Calculated properties

PBEsol run on Mo1 Te8 V2 W1 (Pmm2), Se_Te (next to 2 Mo and 1 V), 1 of 16 replaced finished: density of states within about 0.4 eV of the Fermi level = 0.678 states/eV per atom, net spin moment of the cell = 0.000 μB, largest spin moment on one atom = 0.000 μB
HSE06 run on Co3C2Se2O10 (C2/m), Fe substituting for Co (site 1 of 2), 1 in 6 finished: calculated gap between filled and empty levels = 2.714 eV, net spin moment of the cell = 19 μB, largest spin moment on one atom = 3.596 μB